compound & space group & functional & calculated band gap [eV] \\
\hline
orthorhombic PbSn$_3$SeS$_3$ & Immm & r2SCAN+rVV10+SOC & 0.0 \\